Simulation summary

Crystal, Symmetry, Case, Method, Remark, Result
free-standing (112) slab of tetragonal (P42/nmc) ZrO2 with 8 cation layers, -, "indexed with a = 3.6 Å, b = 3.6 Å, c = 5.2 Å, coverage of 3 HF per 37 Å² on each surface", r²SCAN on r²SCAN+rVV10 geometries, not checked against measurements; it may have no barrier to the lower form; only metastable, "surface energy γ (mean of both faces, relative to the crystal and free HF at 0 K) -1.06 J/m^2; excess energy over the bulk monoclinic (P21/c) polymorph and free HF molecules at 0 K -227.5 meV per cation; energy of adsorption on the initially bare film, per HF (negative when energetically favoured) -2.137 eV"
bcc-Mo Σ17(530) STGB ([001] tilt axis), -, -, RPBE, not checked against measurements, "work of separation, W_sep 3.92 J/m^2"
gas-phase reaction Ta(iPr)Cl4 → TaHCl4 + propene, -, -, ωB97M(2)//PBE0-D3(BJ), not checked against measurements, "reaction enthalpy change, ΔH_rxn (298 K) 114.0 kJ/mol"
"aqueous cleavage of the Si-O bond of Si(CH3)-O at a corner of the cage Si4O6, whose other corners bear H (a cluster model of a low-k organosilicate) by H3PO4", -, "3 added explicit waters, c(etchant) = 1 mol/L, along the associative path", LC-ωPBE-D3(BJ)/SMD//B3LYP-D4, this method missed its lab check, "Gibbs energy change ΔG for forming the prereaction complex from the separated reactants at 25 °C 28.6 kJ/mol; ΔG_IM relative to the sum of the isolated reactants (adduct intermediate, T = 25 °C) 62.4 kJ/mol; free energy of the second transition state (Si–O bond breaking and 2 hydrogen transfers) with respect to the isolated reactants at 25 °C 65.7 kJ/mol; ΔG of the product complex vs. separated reactants (25 °C) -48.5 kJ/mol"
polar orthorhombic (Pca21) ZrO2 with Ti on 6.25% of the cation sites, -, "one Zr30Ti2O64 quasi-random supercell as a single-domain (001) film, equibiaxial strain of -3%, Voigt axes set with 1 on the long axis and 3 on the polarization vector counted from the fluorite structure", r²SCAN+rVV10, not checked against measurements; functionals disagree widely, "effective d33 of a film clamped by its substrate, along the film normal -1.27 pm/V"
Si(110):H (one H atop each top-layer Si atom) at an added H coverage of 6.4 per nm², -, "reaction H(g) → H(surface), lateral cell area of 1.25 nm²", RPBE//r²SCAN+rVV10, "r2SCAN+rVV10 missed its lab check on metals; a rebuilt layer, which a real surface needn't reach", average reaction energy from zero to this coverage -2.20 eV
the gas-phase ion-pair formation e⁻ + SiHMe(OEt)2 → SiH(OEt)2⁺ + CH3⁻ + e⁻, -, -, PBE0-D3(BJ)//ωB97X-D3(BJ), not checked against measurements, 0 K thermochemical limit for the reaction 10.21 eV
cubic InP, F-43m, "substitutional Y on the In sublattice at an anti-phase boundary on (110), after shear displacement parallel to the boundary plane, starting from the ideal structure, defect charge q = 0", r2SCAN meta-GGA, not checked against measurements; the reference site may not be converged, segregation energy at the site closest to the fault plane (negative = bound) 0.858 eV; segregation energy at the lowest-energy site near the fault (negative = bound) -0.123 eV
Ru(0001) slab with an ordered (2×2) overlayer of O adatoms in threefold hcp positions (¼ monolayer), -, "surface Ru atom (bonded to O and 9 Ru, and to W of the adsorbate; 1.2 Å below the adsorbate-free surface's top heavy atom) beside reacted WOCl4 (split into Cl3OW (on O and Ru) and Cl (on Ru)), coverage = 0.99/nm2", r²SCAN+rVV10, other products may be lower, d_Ru-O 2.01 Å; length of the shortest ruthenium–ruthenium bond 2.55 Å; upper end of the Ru–Ru bond-length range 2.88 Å; Ru–W bond length to the adsorbate 2.49 Å
V_O–N complex near the a-Al2O3/a-InGaZnO4 interface, -, "a-Al2O3 side of interface 1, d = 1.2 Å", HISS, one site in one model; includes a wider rearrangement of the stack; a lower structure may be missing; an unsure charge correction; not checked against measurements, binding energy with respect to atomic N (positive = exothermic binding) at E_F = E_V of amorphous InGaZnO4 5.18 eV
isolated neutral H–Ba atom pair, -, "different orbitals for different spins, lowest state found", scalar-relativistic ωB97M-V, unlike r2SCAN's, N_α − N_β at R = 0.05 Å 1; N_α − N_β at R = 0.07 Å 1
Al2Ca, Fd-3m, Ca vacancy, r2SCAN meta-GGA, -, relaxation volume in a 96-site supercell -6.2 Å^3
bare Ir(111), -, "surface Ir atom (bonded to 9 Ir, and to O of the adsorbate; level with the adsorbate-free surface's top heavy atom; one of 2 alike) beside intact adsorbed Si(OEt)4, coverage 0.98 per nm²", r²SCAN on r²SCAN+rVV10 geometries, -, Bader atomic charge q(Ir) in the electronic ground state 0.07 e; q_Bader(Ir) with the core hole (hole charge included) -0.09 e
macedonite (TiPbO3), -, antimony atom occupying a lead lattice site (SbPb), HSE06 hybrid DFT, this charge state isn't settled, "Sb–O nearest-neighbour bond length for charge +3 2.02 Å; Δr(Sb) from the lattice site, q = +3 0.39 Å; Sb–O nearest-neighbour bond length for charge +1 2.11 Å; Δr(Sb) from the lattice site, q = +1 0.36 Å; Sb–O nearest-neighbour bond length for charge 0 2.09 Å; Δr(Sb) from the lattice site, q = 0 0.39 Å"
wet-etch step in which aqueous H3O⁺ hydrolyzes the Si-C bond of a Si(CH2SiH3)2(OH)-CH2SiH3 cluster representing SiC or SiCO, -, "3 additional explicit water molecules, 1 M etchant, dissociative pathway", r²SCAN-D4/SMD//B3LYP-D4, "this method missed its lab check; probably too high, as the hydronium must stay beside the bond", "Gibbs energy change ΔG for forming the prereaction complex from the separated reactants at 25 °C 21.0 kJ/mol; G_rel of the first TS (H transfer) at 25 °C, referenced to the free reactants 142.6 kJ/mol; IM1 Gibbs energy minus the sum of the isolated reactant Gibbs energies (bond unbroken, T = 25 °C) 124.0 kJ/mol; Gibbs energy of the second reaction intermediate referenced to the infinitely separated reactants (after bond scission, with no group in its place, 25 °C) 104.0 kJ/mol; Gibbs energy of the third intermediate relative to the separated reactants (with the bond broken and nothing in its place, 25 °C) 100.8 kJ/mol; ΔG of the product complex vs. separated reactants (25 °C) -58.6 kJ/mol"
"HBr on the aminated (001) surface of monoclinic HfO2, carrying 3.8 bridging NH2 and 3.8 bridging OH groups per nm²", -, associative (non-dissociative) adsorption at 0.95 nm⁻², RPBE-D3//r²SCAN+rVV10, "not checked against measurements; the surface is metastable, as it has a lower form; at best metastable, as a reacted form is lower in r2SCAN+rVV10", E_ad (negative values indicate attraction to the surface) -0.29 eV
dissociative attachment process e + WHF4 → H⁻ + WF4 in the gas phase, -, -, CCSD(T)//ωB97X-D3(BJ), not checked against measurements, 0 K thermochemical limit for the reaction 1.54 eV
AlMe2Cl adsorbed on amorphous InGaZnO4 with 6.9 OH per nm², -, associative (non-dissociative) adsorption at 0.86 nm⁻², RPBE-D3//r²SCAN+rVV10, "not checked against measurements; one small patch, and a learned potential made the glass; counts from the monomer, though the vapour can be largely dimers; the surface is metastable, as it has a lower form; a bond of the surface opens", E_ad (negative values indicate attraction to the surface) -1.86 eV
α-quartz SiO2, P3221, "tin–oxygen complex (Sn_Si–O_i), charge 0, C1 symmetry, atom: the defect's O, with 1 O and 1 Sn as neighbours", r2SCAN meta-GGA, -, valence angle ∠(O–O–Sn) 85 degrees
tetragonal Al3Os2, I4/mmm, "aluminum monovacancy (VAl), Wyckoff multiplicity 2, site symmetry 4/mmm", RPBE + dilute-defect thermodynamics, the same calculation in r2SCAN missed its lab check on diffusion in compounds; uses lower magnetic states in which it wasn't relaxed, "apparent defect formation energy at 300 °C, stoichiometric composition 3.47 eV; apparent defect formation energy at 300 °C, 0.2 at.% excess Al 3.99 eV; apparent defect formation energy at 300 °C, 0.2 at.% excess Os 2.96 eV"
clean GaN(10-10) under +3.0% biaxial strain, -, "reaction NH3(g) → NH2* + H* (dissociative adsorption; NH2 goes to the Ga atom and H to the N atom) at two bonded surface atoms (bare Ga and bare N), 1.40 nm² slab cell", rev-vdW-DF2//r²SCAN+rVV10, r2SCAN+rVV10 missed its lab check on barriers, activation barrier from the adsorbed state 0.75 eV; E_TS relative to separated reactants -0.67 eV; reverse activation barrier E_a(rev) 1.06 eV
perovskite SrTiO3 with 1 Bi and 1 Li both substituting for Sr per 4 formula units, -, "lowest-energy ordering sampled, stress-free Pm structure, pseudocubic axes labeled so that a ≤ b ≤ c", DFT-LDA, not checked against measurements, lattice constant a 3.818 Å; unit cell parameter b 3.826 Å; lattice parameter c 3.873 Å; V per formula unit 56.57 Å^3; average cation–anion–cation bond angle between linked octahedra 158.6 degrees; greatest deviation of any interaxial angle from 90° 1.0 degrees
H interstitial in amorphous In-Ga-Zn-O (In:Ga:Zn = 2:1:1), -, "sample #4, 171 atoms", HISS, a learned potential made the glass; not checked against measurements, "(+1/-1) transition level below the conduction band minimum (most stable site for each charge state, hydride only for charge -1) -0.59 eV; energy separation E_C − E_T for the +1/-1 transition between the lowest-energy sites of the two charge states -0.35 eV"
a Si dangling bond (backed by three C) near the interface of SiO2 on the polar faces of 4H-SiC (model 3), -, "0.6 Å into the 4H-SiC from interface 1, the Si face, (0001), of 4H-SiC against SiO2, total charge +1, reaction: Si-H + H on an anion → bare Si + H2", HISS, one path at one site in one model; the reactants have a lower arrangement; the same calculation in HSE06 missed its lab check, forward reaction barrier 0.93 eV; energy of the final state relative to the initial state 0.40 eV